Computed values

Compound	Space group	System	Method	Result
NbMn₂ Laves phase	-	no spin	r²SCAN	DOS within ~0.4 eV of E_F 1.416 states/eV per atom
TiV₃O₈	P2/m	-	rSCAN	DOS within ~0.4 eV of E_F 0.403 states/eV per atom; spin polarization ratio near the Fermi energy 99.56 %; maximum local spin moment 1.301 Bohr magnetons